According to rVV10, VSn₂S₅Se (Cm, no. 8) has a density of states within about 0.2 eV of the Fermi energy of 0.364 states/eV per atom, a near-E_F spin polarization of 75.71 % and a highest spin moment of any atom of 0.955 μ_B.